Calculated properties

## Li$_8$S$_3$O in Pm$\bar{3}$m, no. 221
PBEsol+D3(BJ) results
remark: doubtful
hole mass (harmonic mean over directions): 0.749 m_e

## ordered Hg$_{0.5}$Mg$_{0.5}$S in P3m1, no. 156
GGA-PBE results
hole mass (harmonic mean over directions): 0.342 m_e
shear modulus (Hill average): 16.85 GPa
Young's modulus (Hill average): 45.68 GPa
elastic constant C11: 77.02 GPa
elastic constant C12: 44.71 GPa

## ZrO2 in Pbcn
PW91 results
hole mass (harmonic mean over directions): 2.477 m_e

## LaSc$_5$Al$_2$O$_{12}$ in Cm, no. 8
GGA-PBE results
hole mass (harmonic mean over directions): 2.206 m_e

## CaCu$_2$O$_4$ in I4$_1$/a, no. 88, -3% (001) biaxial strain
BLYP+D3 results
remark: doubtful
hole mass (harmonic mean over directions): 3.709 m_e

## monoclinic TiSn2GeS4Se4 in C2, no. 5, using the Sn2SiGeS4Se4 cell parameters
SCAN results
hole mass (harmonic mean over directions): 0.768 m_e

## Al$_5$InWO$_{12}$ in P1, no. 1
GGA-PBEsol results
remark: doubtful
hole mass (harmonic mean over directions): 3.232 m_e

## MgTiO$_3$ in Imma, no. 74
GGA-PBEsol results
hole mass (harmonic mean over directions): 0.946 m_e

## ordered PbZr$_{0.5}$Ti$_{0.5}$O$_3$ in Amm2, no. 38, uniaxial strain ε = +1% along [100]
GGA-PBEsol results
hole mass (harmonic mean over directions): 0.547 m_e
energy relative to the unstrained cell: 0.648 meV/atom
uniaxial stress, positive in tension: 1.591 GPa

## ordered MoSe$_{1.5}$Te$_{0.5}$ in P3m1, no. 156, +1.6% (0001) biaxial strain
rev-vdW-DF2 results
hole mass (harmonic mean over directions): 1.060 m_e
energy relative to the unstrained cell: 6.454 meV/atom
mean in-plane stress, positive in tension: 2.989 GPa

## CdZnGeO$_4$ in Imma, no. 74, +0.5% (010) biaxial strain
GGA-PBEsol results
hole mass (harmonic mean over directions): 2.707 m_e
energy relative to the unstrained cell: 0.370 meV/atom
mean in-plane stress, positive in tension: 1.175 GPa

## Li$_2$HfWO$_6$ in R3, no. 146
vdW-DF-cx results
hole mass (harmonic mean over directions): 2.268 m_e

## Na$_3$HF$_2$ in C2/m, no. 12, uniaxial strain ε = -1.6% along [100]
GGA-PBE results
remark: doubtful
hole mass (harmonic mean over directions): 3.036 m_e

## ordered Sr$_{0.5}$Ca$_{0.5}$TiO$_3$ in Fm$\bar{3}$m, no. 225
GGA-PBEsol results
hole mass (harmonic mean over directions): 1.117 m_e

## ordered Mg$_{0.5}$Zn$_{0.5}$O in R3m, no. 160, at 4 gigapascals
GGA-PBE results
hole mass (harmonic mean over directions): 0.767 m_e

## SrPbHf$_2$O$_6$ in Pmm2, no. 25
mBJ results
remark: doubtful
hole mass (harmonic mean over directions): 2.117 m_e